According to r2SCAN, diffusion of Cl along the fcc Au Σ5 (210)[001] symmetric tilt GB (remark: this method missed its lab check) has a vacancy-mediated migration barrier of substitutional Cl on Au sites along [001], as an Cl–vacancy pair of 0.66 eV.